With GW (G0W0@HSE06), we obtain for ordered SnSe0.5Te0.5 [Pmn21] (uniaxial [100] strain of +2.4%, laterally clamped) a theoretical smallest direct gap of 1.166 eV.